Simulation summary

tetragonal PtNi2Cu5 (space group I4/mmm), (100) face, slab thickness = 7.2 Å by PBEsol => average distance from each atom to its closest neighbor 2.444 angstrom, height difference between the highest and lowest nuclei in the film 5.605 angstrom, minimum nearest-neighbour distance 2.385 angstrom
cubic Pd6Ag2B (space group Fm-3m) by PET-OMat-S (machine-learned potential) => min. optical phonon freq. at Γ (imag. as negative) 78.29 cm⁻¹
orthorhombic InAlPAs (space group Pmm2), (100) face, slab thickness = 10.2 Å by HSE06 => average distance from each atom to its closest neighbor 2.452 angstrom, height difference between the highest and lowest nuclei in the film 8.866 angstrom, minimum nearest-neighbour distance 2.364 angstrom
orthorhombic ordered Sb2Se0.5Te2.5 (space group Imm2), neutral selenium antisite on the tellurium site (Se_Te) (site 4 of 5), 30-atom cell, chemical potentials of the pure elements by SCAN (remark: doubtful: it includes the strain energy of another functional's geometry) => formation energy 0.15 eV
In5AlN2As4 (space group P3m1), neutral H interstitial, 36-atom cell, from the pure elements by PET-OMAD-S (machine-learned potential) => formation energy -0.73 eV
Hf2ZrCN2 (space group Immm), (001) surface, 9.7 Å film by optB88-vdW => E_vac − EF 3.25 eV
monoclinic Al3Ga3S6TeSe2 (space group Cm) by HSE06 => ρ 3.571 g/cm3, average distance from each atom to its closest neighbor 2.321 angstrom, cell length a 12.93 angstrom, b-axis length 11.15 angstrom, c-axis length 5.460 angstrom, conventional unit-cell parameter β 114.8 °
hexagonal LiBaP (space group P6_3/mmc), neutral vacant phosphorus site (Va_P), 24-atom cell, chemical potentials of the pure elements by optPBE-vdW => formation energy 4.09 eV